Q: What does RPBE//rev-vdW-DF2 give for the reaction Rh(C2H4)2Cp(g) + 5 NH3(g) → Rh(s) + 2 C2H4(g) + 5 HCN(g) + 15/2 H2(g) (remark: this method missed its lab check, putting depositions too far uphill)?
A: The ΔE_elec of reaction is 9.50 eV, the free energy change of the reaction at 200 °C, 1 bar of each gas is 2.06 eV, the free energy change of the reaction at 300 °C, 1 bar of each gas is 0.89 eV and the free energy change of the reaction at 400 °C, 1 bar of each gas is -0.29 eV.

Q: What does r2SCAN give for a defect pair of antisite phosphorus on the indium sublattice and a nitrogen substitutional on phosphorus in zincblende InP [F-43m] (charge 0, C3v symmetry, local vibrational mode: the 3rd highest of 7 found about its light atoms) (remark: further local modes may be missing)?
A: The fraction of the mode's kinetic energy localized on the defect's P atom is 0.27, the maximum single-atom fractional contribution to the kinetic energy of the mode among the 3 phosphorus atoms 2.28 Å from the defect's phosphorus atom is 0.23, the fraction of the mode's kinetic energy on one P atom 2.28 Å from the defect P (2nd largest among 3 such atoms) is 0.22, the weight in the mode's kinetic energy distribution (KED) of a single P at 2.28 Å from the defect P, 3rd highest of 3 such atoms is 0.18 and the angle of the mode eigenvector to a ⟨111⟩ axis at the defect's phosphorus atom is 5 deg.

Task: estimate the rev-vdW-DF2 result for the reaction C2H4* → 2 CH2* on Ir(100).
Answer: C–C distance at the transition state (breaking bond) 1.98 Å, imaginary frequency of the transition state (magnitude, rigid slab) 527 1/cm, Bader charge on the adsorbate in the transition state (net) -0.27 e and E_ZPE(TS) − E_ZPE(IS) -0.11 eV

Q: What does r2SCAN+rVV10 give for a free-standing (101) slab of tetragonal (P42/nmc) ZrO2 with 6 cation layers (indexed on a 3.6 × 3.6 × 5.2 Å cell, bare, doped with 1 Al for Zr and 1 interstitial H per 45 Å² cell, dopants in the middle layers) (remark: not checked against measurements; the doped film is only metastable)?
A: The mean Δ bond vector, doped vs undoped, cation layer 1 from the surface, symmetrized over both faces is 0.11 Å, the mean Δ bond vector, doped vs undoped, cation layer 2 from the surface, symmetrized over both faces is 0.09 Å and the mean Δ bond vector, doped vs undoped, cation layer 3 from the surface, symmetrized over both faces is 0.22 Å.

Q: What does harmonic transition-state theory on RPBE//rev-vdW-DF2 give for the elementary step CHC* → C2* + H* over Al/Rh-terminated RhAl(110) with 15.8 Al adatoms per nm² (in-plane cell area 1.01 nm²) (remark: the surface itself rearranges)?
A: The log₁₀(k_−1/s⁻¹), reverse step, per site with θ = 1 for each reacting adsorbate, T = 300 °C is 2.8.

Q: What does HSE06 on r2SCAN geometries give for an O atom (bonded to 3 Ga at 1.81 to 2.21 Å) in amorphous Ga2O3 (defect-free, quenched sample 7) (remark: such values missed their lab check; a learned potential made the glass)?
A: The ¹⁷O quadrupole coupling C_Q (eQV_zz/h) is 4.31 MHz.

Task: estimate the HSEsol result for a defect pair of a lithium substitutional on magnesium and a lithium substitutional on magnesium in periclase (MgO) (lowest-energy configuration for each charge state) (remark: not checked against measurements).
Answer: ΔV_rel (q = -1, E_F = E_V) 0.3 Å3 and relaxation volume (charge state -1, electron reservoir at the CBM) -9.8 Å3

Task: estimate the PBEsol result for atomic bromine adsorbed on the (0001) surface of Ru [P63/mmc] ((01-19) vicinal surface, no reconstruction, A/B step alternation, avg. terrace width 10.5 Å, B step (close-packed edge, triangular microfacet), 1 Br per 8.1 Å of step length) (remark: the same calculation in r2SCAN+rVV10 missed its lab check).
Answer: step binding energy (most stable step site vs. most stable terrace site, positive if the step is favored) 0.22 eV, ΔE_step per unit step length (Br, terrace → step) -27 meV/Å, log₁₀ of the step/terrace Boltzmann population ratio per site at 25 °C (lowest-energy site of each, dilute limit) 3.7, log₁₀ of the step/terrace Boltzmann population ratio per site at 200 °C (lowest-energy site of each, dilute limit) 2.3 and log₁₀ of the step/terrace Boltzmann population ratio per site at 400 °C (lowest-energy site of each, dilute limit) 1.6

Task: estimate the r2SCAN+rVV10 result for a freestanding (-111)-oriented monoclinic Hf0.5Zr0.5O2 (P21/c) thin film with a thickness of 6 cation layers (Hf and Zr in alternate planes, with 2 H2O taken up on each face, doped with 2 Y for Hf and 1 O vacancy per 44 Å² cell, dopants in the outermost cation layer at the face with the higher vacuum level before doping) (remark: not checked against measurements).
Answer: mean effective coordination number (ECoN) of Y 6.0, average Y bond length 2.271 Å, average net Bader charge per Y atom 2.24 e, shortest Y–Y distance 3.60 Å, d_min(Y–V_O) 3.78 Å and bond-vector change averaged over bonds far from the dopants 0.01 Å

Task: estimate the LAK on r2SCAN geometries result for an O atom (bonded to 3 In; 2.80 Å from the defect) at an O vacancy holding one H (charge +1; as H on metal; the missing O was bonded to 2 In and 1 Ga; nearest metals In at 1.9 Å, Ga at 2.0 Å, In at 2.5 Å, In at 3.4 Å and In at 3.4 Å) in amorphous oxide of In and Ga in the atomic ratio 2:1 (remark: such values missed their lab check; a learned potential made the glass).
Answer: ¹⁷O quadrupole coupling C_Q (eQV_zz/h) 4.59 MHz

Task: estimate the LC-ωPBE-D3(BJ)/SMD//B3LYP-D4 result for aqueous acid attack by H3O⁺ on cluster-modeled SiO2 (SiF3-OSiH3) with hydrolytic Si-O bond rupture (no explicit water beyond the model, etchant concentration 1 mol·L⁻¹, associative mechanism) (remark: this method missed its lab check; a structure keeps a stray imaginary mode; with so few waters the separated reactants lie too high, so the etchant seems too reactive).
Answer: Gibbs free energy of the reactant complex relative to the separated reactants at 25 °C 30.2 kJ mol⁻¹

Task: estimate the PBEsol on r2SCAN geometries result for a hafnium substitutional on ruthenium in RuAl [Pm-3m] (remark: not checked against measurements).
Answer: solution energy of Hf relative to bulk Hf and bulk Ru 0.39 eV

Q: What does HSE06 give for F on O's site next to interstitial H in HfZrO4 [Pc] (on the O site with 1 Hf + 2 Zr neighbours at a mean 2.11 Å, net spin 1 μB at charge +1 and 0 μB at charge 0, in a metastable form at charge +1) (remark: one charge is never the lowest (negative U))?
A: The mass-weighted displacement ΔQ between charge states +1 and 0 is 3.34 amu^½ Å and the largest atom displacement on changing charge state, +1/0 is 0.53 Å.

Task: estimate the HSE06 (partly with r2SCAN force constants) + T-matrix and Boltzmann transport result for Mn on Zn's site in wurtzite ZnO [P63mc] (charge +1, 4 unpaired electrons, no free-carrier scattering, 1e20 defects/cm³) (remark: the same calculation in r2SCAN missed its lab check on dopants that give free carriers; the defect's scattering is probably a little low; leaves out scattering by the defect's spin or reorientation; from a small supercell, whose images affect the defect strongly; the longest shear waves are probably too slow).
Answer: mean phonon-defect scattering rate at 0.5 THz (force-constant perturbation only) 0.094 ns⁻¹ and mean phonon-defect scattering rate at 1 THz (force-constant perturbation only) 1.1 ns⁻¹

Q: What does r2SCAN-D4//ωB97X-D3(BJ) give for the gas-phase dissociation Hf(OMe)4(NMe3) → Hf(OMe)3(NMe3) + OCH3 (remark: not checked against measurements)?
A: The bond dissociation energy (BDE) at 0 K is 4.92 eV.

Q: What does ωB97M-V/C-PCM//B3LYP-D4 give for the aqueous cleavage of the Si-O bond of Si(CH3)3-OH (a cluster model of a low-k organosilicate) by acid hydrolysis with H3O⁺ (3 further explicit waters, etchant at 1 mol/L, direct path with no adduct) (remark: this method missed its lab check; a lower path may exist; probably too high, as the hydronium must stay beside the bond)?
A: The Gibbs energy of activation at 25 °C taken as the largest increase from the reactants or any preceding minimum is 68.6 kJ mol⁻¹ and the log₁₀(k_TST/s⁻¹) per bond (25 °C, [etchant] = 1 M) is 0.8.

Q: What does HSE06 on r2SCAN geometries give for a Zn atom (bonded to 4 O; 3.33 Å from the defect) at an O vacancy with one H 4.1 Å away (charge -1; as H on metal; the missing O was bonded to 2 In and 2 Zn; the metals nearest to the vacant site are Zn at 1.6 Å, In at 1.8 Å, In at 2.5 Å, In at 3.1 Å and Zn at 3.3 Å) in amorphous oxide of In and Zn in the atomic ratio 1:1 (remark: such values missed their lab check; a learned potential made the glass; metals trap two of the electrons, and in HSE06 such forms are almost never as stable as charge +1)?
A: The C_Q(⁶⁷Zn) is 16.5 MHz.

Q: What does unimolecular rate theory on r2SCAN-D4//PBE0-D3(BJ) give for gaseous Al(acac)Cl2 (10 Pa in 100 Pa of N2, acac: acetylacetonate) (remark: the same calculation in ωB97M-V missed its lab check on main-group rates; faster routes may be missing)?
A: The log10 of the upper limit to the total single-step unimolecular decomposition rate in s⁻¹ at 100 °C is -28.9, the log10 of the upper limit to the total single-step unimolecular decomposition rate in s⁻¹ at 200 °C is -18.2 and the log10 of the upper limit to the total single-step unimolecular decomposition rate in s⁻¹ at 300 °C is -11.3.

Q: What does r2SCAN with HSE06 band edges give for the platinum interstitial in InAl3As4 [P-43m] (alloy with ordered site occupancies) (remark: a lower state may be missing; spin-orbit coupling matters here, and is left out; less sure for a partly filled d or f shell; a charge may not be stable)?
A: The trap level E_t − E_v (+2/+1) is 0.02 eV, the trap depth E_c − E_t (+2/+1) is 2.13 eV, the trap level E_t − E_v (0/-1) is 2.04 eV and the trap depth E_c − E_t (0/-1) is 0.11 eV.

Q: What does CCSD(T)//ωB97X-D3(BJ) give for the gas-phase ligand-exchange reaction GaH2(C2H5) + BH3 → GaH3 + BH2CH2CH3 (remark: not checked against measurements)?
A: The 298 K reaction enthalpy is -21.3 kJ mol⁻¹.

Task: estimate the PBEsol result for V_O migration along the (-101) twin boundary of monoclinic HfO2 (charge state of the defect: 0) (remark: the same calculation in r2SCAN missed its lab check).
Answer: energy barrier to migration along [-10-1] 1.48 eV

Task: estimate the r2SCAN result for hydrogen interstitial near the interface between orthorhombic HfO2(100) and amorphous Al2O3 (z = 3.6 Å into a-Al2O3 (z = 0 at interface 1), nearest bonded atoms 1 O at q = +1 and 2 Al at q = -1) (remark: one site in one model; shallow levels aren't counted; includes a wider rearrangement of the stack).
Answer: lowest-energy charge state with the Fermi level at the valence-band maximum of orthorhombic HfO2 1 e and stable charge q for E_F at the CBM of orthorhombic HfO2 -1 e

Q: What does HSE06-D3(BJ)//r2SCAN+rVV10 with a ωB97M-V cluster correction give for the etch step F(g) → F (on the site's own Si), with the surface's Si-Si (the named bond) parted (the first reaction of F• near the Si-Si back bond of (*Si)2SiCl2; once the site has reacted with 1 Cl2) on Si(100)-(2×1):Cl with one Cl on each dimer atom (surface area of 1.18 nm² per cell) (remark: not checked against measurements; includes the strain of a crowded layer; its electronic state is in doubt)?
A: The reaction energy relative to the separated reactants is -4.48 eV.

Q: What does PBEsol give for a stepped V(110) surface with a single Bi adatom at a close-packed step (remark: the adatom is metastable, as it's lower once it enters or rearranges the surface)?
A: The distance to the nearest V atom at the step's foot is 2.76 Å, the adatom Bader charge at the step's foot is -0.59 e and the absolute Hirshfeld spin moment at the foot of the step is 0.00 μB.

Q: What does binary-encounter-Bethe (BEB) theory on G0W0 levels//ωB97X-D3(BJ) give for gaseous CuEt (name: ethylcopper) (remark: not checked against measurements)?
A: The maximum total electron-impact ionization cross section is 10.6 Å² and the energy of the electron-impact ionisation cross-section maximum is 86 eV.

Q: What does r2SCAN give for the N-doped Σ13 (510)[001] symmetric tilt GB in fcc Cu (GB solute coverage = 1.02 atoms nm⁻²) (remark: this method missed its lab check)?
A: The energy change on moving the solute from its most stable bulk Cu site to the most stable segregation site (negative if bound) is -1.08 eV.

Q: What does r2SCAN+rVV10 give for Pca21-phase Hf0.5Zr0.5O2 doped with 3.12% Al and 3.12% Sc (cation-site basis) and containing 1.56% compensating O vacancies (O-site basis) (zero pressure, single Hf15Zr15AlScO63 SQS realization, lowest switching path found with all atoms free to move independently, 32 f.u.) (remark: not checked against measurements)?
A: The barrier height for polarization switching is 33.8 meV per formula unit.

Q: What does HSE06 on r2SCAN geometries give for (110) cleavage of AlP [F-43m] (cleavage across an interplanar gap of 1.94 Å, exposing Al and P atoms on each side) (remark: not checked against measurements)?
A: The ideal work of separation to form two surfaces relaxed with (1×1) periodicity is 1.991 J/m^2.

Task: estimate the r2SCAN result for a defect pair of a germanium substitutional on zirconium and a gallium substitutional on zirconium in m-ZrO2 (charge -1, atom: Ge with 6 O at 1.87 to 2.28 Å, part of the defect).
Answer: ground-state q_Bader(Ge) 2.48 e

Q: What does ωB97M-V/SMD//B3LYP-D4 give for the second intermediate of the Si(NHSiH3)(NH2)2–NH2 cluster (modelling silicon nitride) during acid hydrolysis of its Si–N bond with H3O⁺ in water (3 further explicit waters, etchant at 1 mol/L, associative path; at this point: adduct)?
A: The WBI of the Si–N bond to the leaving group is 0.46 and the Wiberg index of the Si–O bond just formed is 0.37.

Task: estimate the r2SCAN result for a knocked-on oxygen atom in InGaZnO4 (layered, ordered Ga/Zn sites, lattice constants b < a < c, 1 Ga + 3 In neighbours, 182 atoms, T = 0 K, PKA direction [1 -0.25 -0.31], 65° from the nearest bond direction, impact parameter 0.7 Å on the O atom 4.5 Å along the path, single run with E_PKA = 13.1 eV) (remark: not checked against measurements; may be off, as a trajectory didn't conserve energy well; may depend on the k-points and the cell's size).
Answer: trajectory's peak potential energy above that of the defect-free crystal 10.18 eV

Q: What does LAK on r2SCAN geometries give for a Zn atom (bonded to 4 O; 3.57 Å from the defect) at an O vacancy holding two H (charge 0; as one H on metal and a hydroxyl; the missing O was bonded to 2 In and 1 Ga; nearest metals Ga at 1.9 Å, In at 2.3 Å, In at 2.5 Å, Zn at 3.2 Å and Zn at 3.8 Å) in amorphous indium gallium zinc oxide with an atomic ratio of In:Ga:Zn = 5:1:6 (remark: such values missed their lab check; a learned potential made the glass; it may ionize in a larger cell)?
A: The C_Q(⁶⁷Zn) is -19.3 MHz.